DFT results

Formula	Symmetry	System	Theory	Remark	Result
As2 Ba1 F22 Xe5	Fmmm	-	r2SCAN	-	highest polar longitudinal frequency 718 cm-1
C3 Nb2 Zr2	C2/m	C 1s core-level photoemission, reference: graphite, in space group 194	r2SCAN	-	binding energy from the Fermi level 282.18 eV; binding energy shift -2.22 eV; initial state part of the shift -0.96 eV; screening part of the shift -1.26 eV
monoclinic indium(II) selenide	-	-	r²SCAN+rVV10	-	rms displacement along one axis at 298 K (In) 0.125 Å; rms displacement along one axis at 298 K (Se) 0.116 Å
As1 Cu1 O4 Tl1	C2/c	-	r2SCAN	-	formation energy -1.15 eV per atom
Ba2 F2 Te2 Zn1	P-4m2	-	r²SCAN+rVV10 and r²SCAN	-	mean longitudinal polar phonon 26 meV
Cu1 In5 S4 Se4	P-42m	-	r²SCAN+rVV10 and r²SCAN	signs depend on the cell's orientation	piezoelectric strain coefficient (d14) -14.1 pC/N; piezoelectric strain coefficient (d36) -7.6 pC/N
Na2Se2	P63/mmc	-	r²SCAN and r²SCAN+rVV10	-	electronic permittivity 5.06; ionic permittivity 2.90; refractive index 2.25; birefringence 0.531; reflectance below the gap 0.148; electronic polarisability 13.6 Å³ per formula unit
Hf1 S6 Zr1	Pm	-	r²SCAN+rVV10	-	rms displacement along one axis at 298 K (Hf) 0.078 Å; rms displacement along one axis at 298 K (Zr) 0.078 Å; rms displacement along one axis at 298 K (S) 0.095 Å